compound	space group	case	method	remark	γ$_{surf}$ [J/m²]
In$_{2}$Ta$_{3}$S$_{6}$(0001) surface	R32	-	r²SCAN+rVV10	-	0.2
LiSrBiMoO6	P21/m	(20-1) surface	r2SCAN	-	0.3
Mg16Zn16OTe31	Cmm2	(100) surface	r2SCAN	-	0.3
Pt3GeO8	C2/m	(20-1) surface	r2SCAN	-	1.6
YCuSb	P-6m2	(11-20) surface	r2SCAN	perhaps lowered by a distortion	1.2
full-Heusler HfMnRh$_{2}$(211) surface	-	-	r2SCAN	-	2.3
K$_{2}$(NO$_{2}$)(NO$_{3}$)	P1	(01$\bar{1}$) surface plane	r2SCAN	may be polar	0.2
Ti$_{4}$AgGa$_{7}$Al$_{4}$(111) surface	Immm	-	r2SCAN	-	1.0
Zn$_{15}$Hf$_{16}$OsO$_{48}$(01$\bar{1}$2) surface	R3	-	r2SCAN	may be polar	1.6
Co$_{2}$MnN$_{3}$(010) surface	Imm2	-	r2SCAN	-	1.4
Cd$_{12}$Zn$_{4}$OTe$_{15}$(32$\bar{5}$1) surface	R3m	-	r2SCAN	perhaps lowered by a distortion	0.4
Be2B2PN5	C2	(11-1) surface	r2SCAN	may be polar	2.6